First-principles data

- BiNbTe4 in Imma, ε_biax = +1% in the (010) plane: HSE06 calculated band gap 0.17 eV
- VCo2Ge in Fm-3m: GGA-PBE density 8.309 g/cm³, mean distance to the nearest neighbour 2.502 Å, lattice constant a 5.779 Å, mean distance from the Ge site to its 8 nearest neighbours 2.502 Å
- LuO3Y in P3m1, P3m1 ordering, 33% unlike pairs: vdW-DF-cx (remark: doubtful: it includes the strain energy of another functional's geometry) energy of formation -3.85 eV/atom
- SnCuPF in P4/mmm: PET-MAD-S 1.6 (machine-learned potential) elastic constant C44 18.78 GPa, Poisson's ratio (Hill average) 0.291, longitudinal speed of sound in a polycrystal 4.643 km/s, transverse speed of sound in a polycrystal 2.518 km/s, elastic Debye temperature 322.9 K